Calculated properties

* gas-phase dissociative ionization e⁻ + AsH(iPr) → AsH + iPr⁺ + 2 e⁻: CCSD(T)//ωB97X-D3(BJ) (remark: not checked against measurements) thermochemical threshold energy at 0 K 9.67 eV
* hydroxylated m-ZrO₂(1̄11) surface (4.5 bridging OH/nm²), tricarbonyl(trimethylenemethane)ruthenium adsorbed on a full inhibitor layer of bis(dimethylamino)dimethylsilane (bound by SiMe2(NMe2)2 + H* → SiC4H12N* + C2H7N; 2.3 per nm²), less one molecule per cell,, lateral cell area 1.33 nm², under 10 Pa of gas: transition-state theory on r²SCAN+rVV10 (remark: not checked against measurements; with estimated vibrations) log10 of the equilibrium fractional coverage by the intact molecule, ignoring reactions (250 °C) -3.6
* diamond (C), substitutional Be dopant, spin state with total moment 2 μB for defect charge 0 and 1 μB for defect charge -1: HISS (remark: the spin is unsure; such barriers missed their lab check, and real ones can be far lower) Marcus capture barrier (hole capture at charge -1) 0.54 eV
* manganese–indium neutral-atom pair in isolation, collision: head-on, energy: CM frame, electronic state: lowest found: scalar-relativistic Hartree-Fock (remark: not checked against measurements) distance of closest approach (at 1000 eV) 0.610 Å, distance of closest approach (at 3000 eV) 0.4322 Å
* magnesium–tungsten neutral-atom pair in isolation, state: lowest found, energy reference: free atoms: scalar-relativistic r²SCAN (remark: not checked against measurements; lacks spin-orbit coupling, which matters here) interaction energy (2.6 Å apart) -0.714 eV
* shorted FeCAP made of (001)-oriented Pca21 Hf₀.₅Zr₀.₅O₂ and (111)-oriented, zirconium-terminated ZrN electrodes, 8 cation layers, ordered alloy, rock-salt ZrN strained to match the film, abrupt interfaces, single domain, polarization referenced to cubic fluorite: r²SCAN+rVV10 (remark: not checked against measurements; the electrode is strained by up to 6.7%; a band edge is near the Fermi level in r2SCAN+rVV10, so carriers may spill into the film) out-of-plane electric field in the film (negative if it opposes the polarization) -3.9 MV/cm
* Al(CH₃CH(CH₂)CH₃)2Cl* → Al(CH₃CH(CH₂)CH₃)2* + Cl* on the Al-terminated γ-TiAl(110) surface: harmonic transition-state theory on RPBE//rev-vdW-DF2 log10 of the forward rate constant in s⁻¹ (200 °C) 11.2, log10 of the forward rate constant in s⁻¹ (300 °C) 11.4, log10 of the forward rate constant in s⁻¹ (400 °C) 11.7, log10 of the backward rate constant in s⁻¹ (300 °C, per site at unit coverages) 11.4, log10 of the reaction probability per collision from the gas (300 °C) -7.0
* Σ9 (221)[1-10] symmetric tilt grain boundary in bcc Mo: DFT (PBEsol) (remark: not checked against measurements) work of separation 4.64 J/m²
* the gas-phase reaction LaCp2(SMe) → LaCp2 + SMe: r²SCAN-D4//PBE0-D3(BJ) (remark: not checked against measurements) bond dissociation enthalpy at 298 K 351.1 kJ/mol
* gas-phase unimolecular decomposition of the CHF₂CN cation to CF₂CN + H⁺, parent molecule: difluoroacetonitrile: ωB97M-V//ωB97X-D3(BJ) (remark: not checked against measurements) dissociation energy at 0 K 4.52 eV
* gaseous CoHF2⁻, quartet, anion of: difluorohydridocobalt: ωB97X-D3(BJ) Hirshfeld charge on the Co atom 0.14 e, Hirshfeld charge on the H atom -0.24 e, Hirshfeld charge on each F atom -0.45 e, Hirshfeld spin population on the Co atom 2.74, Hirshfeld spin population on the H atom 0.07, Hirshfeld spin population on each F atom 0.10
* the aqueous cleavage of the Ga-N bond of Ga(OH)2(H2O)-NHGa(OH)2(H2O) (a cluster model of GaN) by HF2⁻ with NH4⁺, 3 further explicit waters, etchant at 1 mol/L, its parts already together, a path on which the metal first binds the new group: LC-ωPBE-D3(BJ)/SMD//B3LYP-D4 (remark: this method missed its lab check; includes the metal's uptake of water; the metal may hold too few waters; forms with a further bridge, which can be much lower, were left out) Gibbs energy of the product complex relative to the separated reactants (25 °C) -38.9 kJ/mol